First-principles data

- zinc-blende InAs (space group F-43m): HSE06 with spin-orbit coupling band gap by HSE06 with spin-orbit coupling 0.31 eV, inversion energy by HSE06 (negative if inverted) 0.31 eV
- HfZrSeS5 (space group Pm, no. 6): HSE06+D3 (remark: relaxed again to a volume 9% smaller than its try's) bulk modulus in HSE06 51 GPa, shear modulus in HSE06 28 GPa, Young's modulus in HSE06 70 GPa
- Sc2Te3 (space group Fddd), Na on Sc's site: a hydrogen-like model (on r²SCAN+rVV10's band mass) (remark: a hydrogen-like estimate) defect's acceptor level by HSE06, above the valence-band top 0.01 eV, defect's deepest level by HSE06, from the nearer band edge 0.03 eV
- WMo3Se8 (space group P-6m2, no. 187): rev-vdW-DF2 net moment 0.0 μB per atom